orthorhombic MnTh3N6 (Cmc21, No. 36); r2SCAN meta-GGA; states at Fermi level with spin-orbit coupling: 0.27 per eV per atom
MnPtAl (P63/mmc); r2SCAN meta-GGA; states at Fermi level with spin-orbit coupling: 0.32 per eV per atom; cohesive energy with spin-orbit coupling: 4.80 eV/atom
rhombohedral Sc4IrZnGa2 (R-3m, No. 166); r2SCAN meta-GGA; states at Fermi level with spin-orbit coupling: 0.42 per eV per atom
IrPt (P4/nmm); r2SCAN meta-GGA; states at Fermi level with spin-orbit coupling: 0.97 per eV per atom; cohesive energy with spin-orbit coupling: 5.75 eV/atom
trigonal RuPd7Pt4 (P-3m1, No. 164); r2SCAN meta-GGA; states at Fermi level with spin-orbit coupling: 1.48 per eV per atom
rhombohedral Sc2AsTe (R3m, No. 160); r2SCAN meta-GGA; states at Fermi level with spin-orbit coupling: 0.58 per eV per atom
hexagonal Hf6CrSb2 (P-62m, No. 189); r2SCAN meta-GGA; states at Fermi level with spin-orbit coupling: 0.55 per eV per atom
rhombohedral CsPb3Cu4Cl12 (R32, No. 155); r²SCAN+U+rVV10; states at Fermi level with spin-orbit coupling: 0.32 per eV per atom
C14 Laves phase ThMn2 (P63/mmc, No. 194); r2SCAN meta-GGA; states at Fermi level with spin-orbit coupling: 0.90 per eV per atom
monoclinic Hf2Mo2C3 (C2/m, No. 12); r2SCAN meta-GGA; states at Fermi level with spin-orbit coupling: 0.39 per eV per atom
monoclinic Sr4AlIrO8 (P21/c, No. 14); r2SCAN meta-GGA; states at Fermi level with spin-orbit coupling: 0.14 per eV per atom
Rb2CePaTe4 (P2/m); r²SCAN+rVV10; states at Fermi level with spin-orbit coupling: 0.62 per eV per atom